Calculated properties

HSE06 on r2SCAN geometries predicts that Si:Sb (Fd-3m, [Sb] = 9.2×10²⁰ cm⁻³, 1.85% of Si sites) (neutral dopants in a periodic supercell, undoped r2SCAN lattice parameters, without SOC) (remark: not checked against measurements) has a change in VBM energy due to doping, with the host atom cores as reference of -0.044 eV, a valence-band-edge spectral weight after doping of 99 %, an atom-projected weight of Sb at the valence band edge EV of 4.1 %, a CBM shift upon doping, with host-core alignment of -0.086 eV, a retained spectral weight at the conduction band minimum (CBM) of 98 % and a fraction of the conduction band edge state on antimony of 5.0 %.

r²SCAN predicts that an O atom (bonded to 2 Ga and 1 Zn; to 1 In, 1 Ga and 2 Zn without the defect; 1.58 Å from the defect) at an O vacancy (charge +2; the missing O was bonded to 2 Ga and 1 Zn; nearest metals Ga at 1.7 Å, Zn at 1.9 Å, Ga at 1.9 Å, Zn at 3.3 Å and In at 3.3 Å) in amorphous multicomponent oxide with In, Ga and Zn cations in a mole ratio of 1:1:2 (remark: such values missed their lab check; a learned potential made the glass; the structure isn't a minimum in HSE06; includes a lasting rearrangement of the glass) has a ¹⁷O quadrupolar coupling constant C_Q of 4.58 MHz and an asymmetry parameter η of the electric field gradient tensor of 0.16.